DFT results

Si(100)-(2×1), with one OH and one H on each dimer, and every OH on the same side of the row, etch step (*Si)2(*SiH)Si(OH) + H2O(g) → (*Si)2Si(OH)2 + *SiH2 (H2O breaking the Si-Si dimer bond), 1.18 nm² cell by RPBE//r2SCAN+rVV10 (remark: r2SCAN+rVV10 missed its lab check on barriers) => energy barrier from the adsorbed state 1.72 eV, E<sub>TS</sub> − E<sub>separated</sub> reactants 1.41 eV, E<sub>a</sub>,rev 1.70 eV
amorphous Na2Si2O5, reaction Na-O + H2O → Na-OH + H-O of one molecule with one Na-O bond, at one 2.23 Å bond picked as typical, with the attacked Na bonded to 5 O, and the leaving O to 1 Si and 3 Na at angles of 97°, 97° and 134° to the bond by PBE0-D3(BJ) on r2SCAN+rVV10 geometries (remark: barely checked against measurements; a learned potential made the glass; other bonds change too; probably about 0.2 eV too low, to judge by coupled cluster on molecules; the search is unsure in glasses with a metal; includes the molecule's move from another atom, where it may react more easily; the attacked bond doesn't fully break) => activation energy relative to the molecule's lowest-energy state next to the bond 1.71 eV
clean Ru(0001), reaction MoCl5 → MoCl4* + Cl* at a full inhibitor layer of trimethoxy(propyl)silane (bound by Si(nPr)(OMe)3 → SiC6H15O3* + ½ H2; 1.9 per nm²), in-plane cell area 1.57 nm² by optB88-vdW//r2SCAN+rVV10 (remark: not checked against measurements; an unconfirmed saddle; its electronic state is in doubt; the inhibitors move aside, over an unknown barrier) => reaction barrier from the adsorbed state 0.02 eV
bare W(110), reaction phenol → OPh* + H* (by O-H scission), 1.13 nm² cell by rev-vdW-DF2//r2SCAN+rVV10 (remark: r2SCAN+rVV10 missed its lab check on barriers) => reaction barrier from the adsorbed state 0.31 eV, energy of the transition state with respect to the separated reactants -2.36 eV